Calculated properties

According to r2SCAN+rVV10, monoclinic GeIr2O7 [No. 14] has a density of 9.07 g/cm³, a decomposition energy (negative if stable) of 92 meV/atom, an E_coh of 5.00 eV atom⁻¹ and a density of states at the Fermi energy of 0.13 per eV per atom.